Simulation summary

Q: What does DFT-PBEsol give for the (100) surface of V5Ge (Cmmm) (4.1 Å film)?
A: The surface energy is 2.47 J/m2.

Q: What does MACE-MPA-0 (machine-learned potential) give for TiV6Mn2 (C2/m)?
A: The formation energy is -0.15 eV/atom.